Computed values

Formula & Case & Theory & Remark & Log10 of an upper bound on the high-pressure rate constant in s⁻¹ (200 °C) & Log10 of an upper bound on the high-pressure rate constant in s⁻¹ (300 °C) & Log10 of an upper bound on the high-pressure rate constant in s⁻¹ (400 °C) \\
\hline
gas-phase reaction Rh(C5Me5)(chd) → Rh(chd) + C5Me5 & chd: 1,3-cyclohexadiene & a collision-limit estimate on ωB97M-V//PBE0-D3(BJ) & not checked against measurements; unsure, as CCSD(T) disagrees; a structure keeps a stray imaginary mode & -26.0 & -17.8 & -12.1 \\